{"formula": "Ga3Al2Bi2Sb3", "sg": "C2", "xc": "DFT (LDA)", "ΔE_mix vs. C2 Ga3Al2Sb5 and C2 Ga3Al2Bi5 [meV per atom]": 4.282}